First-principles data

Compound  Symmetry  System  Method  Result
monoclinic ScSeF  C2/m, no. 12  in the unit cell of InSeF  r2SCAN+D3(BJ)  average nearest-neighbour interatomic distance 2.250 angstrom; average distance from the Sc site to its first coordination shell 2.083 angstrom
tetragonal silver gold gallium selenide AgAuGa2Se4  I-4, no. 82  +2.25% [100] uniaxial strain, lateral dimensions fixed  hybrid DFT (HSE06)  average nearest-neighbour interatomic distance 2.497 angstrom; shortest center-to-vertex distance in the Ag coordination polyhedron 2.677 angstrom; longest Ag bond length in the first coordination shell 2.677 angstrom
CsBrCl2  P63/mmc  +3% biaxial strain in the (0001) plane, other dimensions held  hybrid DFT (HSE06)  average nearest-neighbour interatomic distance 2.702 angstrom; shortest center-to-vertex distance in the Br coordination polyhedron 2.392 angstrom; longest Br bond length in the first coordination shell 2.392 angstrom
monoclinic SnZnCu2S3Se  Cc, no. 9  (001) in-plane biaxial strain of +3%, no out-of-plane cell relaxation  DFT (r2SCAN)  average nearest-neighbour interatomic distance 2.362 angstrom; shortest center-to-vertex distance in the Se coordination polyhedron 2.486 angstrom; longest Se bond length in the first coordination shell 2.594 angstrom